When an ordered monolayer of the thiol C7H8S (R-SH → RS* + ½ H2, R = benzyl) on bare Ir(111) substrate is calculated with rev-vdW-DF2 (remark: not checked against measurements; a thicker slab probably binds a little more strongly; a small difference, which magnifies errors), the reaction energy per additional molecule as coverage goes from 3.93 to 4.49 nm⁻² (negative if favourable) is -1.1 eV and the reaction energy per additional molecule as coverage goes from 4.49 to 5.24 nm⁻² (negative if favourable) is -1.6 eV. When an ordered monolayer of the thiol C8H18S (R-SH → RS* + ½ H2, R = octyl) on bare CoSi2(111), ending in a Si-Co-Si trilayer is calculated with BEEF-vdW on rev-vdW-DF2 geometries (remark: not checked against measurements; a small difference, which magnifies errors), the reaction energy per additional molecule as coverage goes from 3.28 to 4.10 nm⁻² (negative if favourable) is -1.1 eV and the reaction energy per additional molecule as coverage goes from 4.10 to 5.47 nm⁻² (negative if favourable) is 2.3 eV. We ran BEEF-vdW on rev-vdW-DF2 geometries on an ordered monolayer of the phosphonic acid C12H24F3O3P (R-PO(OH)2 → RPO3H* + ½ H2, R = 12,12,12-trifluorododecyl) on bare Pt(111) (remark: not checked against measurements; a small difference, which magnifies errors) and found that its reaction energy per additional molecule as coverage goes from 3.75 to 4.28 nm⁻² (negative if favourable) is -1.0 eV. When an ordered monolayer of the carboxylic acid C13H26O2 (R-COOH → RCOO* + H*, R = dodecyl, H* on a surface anion) on pristine (110) surface of rutile GeO2 is calculated with BEEF-vdW on rev-vdW-DF2 geometries (remark: not checked against measurements; sensitive to the slab's thickness; a small difference, which magnifies errors), the reaction energy per additional molecule as coverage goes from 2.80 to 3.74 nm⁻² (negative if favourable) is -2.3 eV. When an ordered monolayer of C6H6O (R-OH → RO* + H*, R = phenyl, H* on a surface anion) on bare tetragonal SrTiO3(001), SrO-ended is calculated with BEEF-vdW on rev-vdW-DF2 geometries (remark: not checked against measurements; a small difference, which magnifies errors), the reaction energy per additional molecule as coverage goes from 2.20 to 3.30 nm⁻² (negative if favourable) is -1.1 eV and the reaction energy per additional molecule as coverage goes from 3.30 to 4.95 nm⁻² (negative if favourable) is -0.7 eV. When an ordered monolayer of the carboxylic acid C7H6O2 (R-COOH → RCOO* + H*, R = phenyl, H* on a surface anion) on bare AlN(10-10) is calculated with BEEF-vdW on rev-vdW-DF2 geometries (remark: not checked against measurements; a small difference, which magnifies errors), the reaction energy per additional molecule as coverage goes from 2.59 to 3.24 nm⁻² (negative if favourable) is -4.7 eV and the reaction energy per additional molecule as coverage goes from 3.24 to 4.32 nm⁻² (negative if favourable) is -2.6 eV. We ran r²SCAN+rVV10 on rev-vdW-DF2 geometries on an ordered monolayer of the carboxylic acid C11H5F17O2 (R-COOH → RCOO* + H*, R = 1H,1H,2H,2H-perfluorodecyl, H* on a surface anion) on pristine (110) surface of rutile TiO2 (remark: not checked against measurements; sensitive to the slab's thickness; a small difference, which magnifies errors; at one density or more, protons moved, so the layer isn't quite the equation's product) and found that its reaction energy per additional molecule as coverage goes from 2.61 to 3.49 nm⁻² (negative if favourable) is -1.6 eV. We ran optB88-vdW on rev-vdW-DF2 geometries on an ordered monolayer of the amine C4H11N (R-NH2 → RNH2*, R = butyl) on bare Re(0001) substrate (remark: not checked against measurements; a small difference, which magnifies errors) and found that its reaction energy per additional molecule as coverage goes from 3.81 to 4.36 nm⁻² (negative if favourable) is -0.6 eV and its reaction energy per additional molecule as coverage goes from 4.36 to 5.08 nm⁻² (negative if favourable) is -1.2 eV. When an ordered monolayer of the thiol C18H38S (R-SH → RS* + ½ H2, R = octadecyl) on bare Ta(110) substrate is calculated with BEEF-vdW on rev-vdW-DF2 geometries (remark: not checked against measurements; a small difference, which magnifies errors), the reaction energy per additional molecule as coverage goes from 3.72 to 4.35 nm⁻² (negative if favourable) is -3.9 eV and the reaction energy per additional molecule as coverage goes from 4.35 to 5.21 nm⁻² (negative if favourable) is -0.9 eV. We ran optB88-vdW on rev-vdW-DF2 geometries on an ordered monolayer of the thiol C6H6S (R-SH → RS* + ½ H2, R = phenyl) on bare Al(111) substrate (remark: not checked against measurements; a thicker slab binds a little more weakly; a small difference, which magnifies errors) and found that its reaction energy per additional molecule as coverage goes from 3.63 to 4.15 nm⁻² (negative if favourable) is -1.3 eV and its reaction energy per additional molecule as coverage goes from 4.15 to 4.84 nm⁻² (negative if favourable) is -0.8 eV. We ran optB88-vdW on rev-vdW-DF2 geometries on an ordered monolayer of the carboxylic acid C7H5F9O2 (R-COOH → RCOO* + ½ H2, R = 1H,1H,2H,2H-perfluorohexyl) on bare Ru(0001) (remark: not checked against measurements; a small difference, which magnifies errors) and found that its reaction energy per additional molecule as coverage goes from 2.27 to 2.65 nm⁻² (negative if favourable) is -2.2 eV and its reaction energy per additional molecule as coverage goes from 2.65 to 3.17 nm⁻² (negative if favourable) is -2.0 eV. When an ordered monolayer of the thiol C6HF5S (R-SH → RS* + ½ H2, R = pentafluorophenyl) on bare Ni(111) substrate is calculated with BEEF-vdW on rev-vdW-DF2 geometries (remark: not checked against measurements; a small difference, which magnifies errors), the reaction energy per additional molecule as coverage goes from 3.21 to 3.85 nm⁻² (negative if favourable) is -1.7 eV. We ran optB88-vdW on rev-vdW-DF2 geometries on an ordered monolayer of the amine C12H27N (R-NH2 → RNH2*, R = dodecyl) on bare RuO2(110) (remark: not checked against measurements; r2SCAN+rVV10's magnetism here may be an artefact; a small difference, which magnifies errors; at one density or more, without spin, though the layer may be magnetic) and found that its reaction energy per additional molecule as coverage goes from 2.55 to 3.40 nm⁻² (negative if favourable) is -2.7 eV. We ran BEEF-vdW on rev-vdW-DF2 geometries on an ordered monolayer of the carboxylic acid C12H22O2 (R-COOH → RCOO* + ½ H2, R = undec-10-enyl) on bare Ag(111) substrate (remark: not checked against measurements; a small difference, which magnifies errors) and found that its reaction energy per additional molecule as coverage goes from 3.97 to 4.63 nm⁻² (negative if favourable) is -0.6 eV and its reaction energy per additional molecule as coverage goes from 4.63 to 5.56 nm⁻² (negative if favourable) is 0.4 eV.